MnSnTeO6 [P321] was studied in r2SCAN+U, where its shear modulus equals 66 GPa and its elastic modulus (E) equals 173 GPa.

Within r²SCAN, orthorhombic Mn₂PdB [Cmcm] is found to have a shear modulus of 70 GPa and an elastic modulus (E) of 179 GPa.

LiSr2Nb3O10 [I-4m2] was studied in GW (G0W0@r2SCAN), where its calculated energy gap equals 3.40 eV.

A (110)-oriented surface of monoclinic ZrSi₂O₆ [C2/c] was studied in r²SCAN, where its valence band maximum below the vacuum level equals 7.16 eV.